compound, symmetry, functional, result
Li7Nb8O24, P1, r2SCAN shifted to the HSE06 gap, long-wavelength index of refraction 2.18; electronic part of the relative permittivity (ε_el) 4.75; refractive index n (λ = 589 nm) 2.29; static electronic birefringence 0.068; 589 nm birefringence 0.096; lowest photon energy with direct absorption coefficient α_dir ≥ 1 μm⁻¹ 2.39 eV
CaSnI4, C2/m, r2SCAN+rVV10, "effective hole mass along a direction tilted 3° from the normal to the a–b plane 0.48 mₑ; b-axis hole mass m_h,b 1.0 mₑ; hole effective mass m_h* at 3° from [100] 1.1 mₑ"